hexagonal La2O3 (P-3m1), interstitial Mn by DFT-r2SCAN (remark: this charge state isn't settled) -> Bader charge of the Mn atom in charge state -4 -0.36 e, Bader charge of the Mn atom in charge state -5 -0.57 e